Computed values

Task: estimate the hybrid DFT (HSE06) result for the Ti₈Ta(110) surface (space group I4/mmm) (film 18.4 angstroms in thickness).
Answer: workfunction 3.89 eV

Q: What does HSEsol give for the LaAu₄AgGa₂(11-20) surface (space group R-3m) (film 11.1 angstroms in thickness)?
A: The workfunction is 4.09 eV.

Q: What does DFT (r2SCAN) give for the (100) surface of FeCo2Pt (space group I-4m2) (5.4 Å film)?
A: The workfunction is 4.58 eV.

Task: estimate the SG4 result for the NbRh(100) surface (space group Pmma) (film 13.6 angstroms in thickness).
Answer: workfunction 4.18 eV

Q: What does hybrid DFT (HSE06) give for the CaVGe₃(10-10) surface (space group P6₃/mmc) (film 15.9 angstroms in thickness)?
A: The workfunction is 4.07 eV.

Q: What does hybrid DFT (HSE06) give for a (110) thin film of MnNi₃Ga (≈8-Å-thick layer with the outermost Ni substituted by Pd, indices in the ordered crystal's lattice basis) (remark: doubtful)?
A: The workfunction is 4.37 eV.

Task: estimate the DFT (r2SCAN) result for the (111) surface of Mg6Ga2N (space group Fm-3m) (19.8 Å film).
Answer: workfunction 3.90 eV

Task: estimate the DFT (PBEsol) result for the Ir₃CuAl₄(110) surface (space group P4/mmm) (film 8.4 angstroms in thickness).
Answer: workfunction 5.06 eV